Simulation summary

InGaZnO4 in the amorphous state, In atom (bonded to 5 O; 3.82 Å from the defect) at interstitial H (charge -1; as a hydroxyl; nearest metals Zn at 2.2 Å, Ga at 2.4 Å, Ga at 2.6 Å, In at 2.7 Å and Ga at 3.1 Å) | HSE06 on r2SCAN geometries (remark: such values missed their lab check, which had only other elements; a learned potential made the glass; the structure isn't a minimum in HSE06; metals trap two of the electrons, and in HSE06 such forms are almost never as stable as charge +1; includes a lasting rearrangement of the glass) | quadrupole coupling C_Q of ¹¹⁵In: -64 MHz